Computed values

[HISS] Ir3Ti4, thin (10-10)-oriented layer, ~13 Å thick, outermost Ti replaced by Zr: N(E) within ~0.2 eV of EF = 0.421 states/eV per atom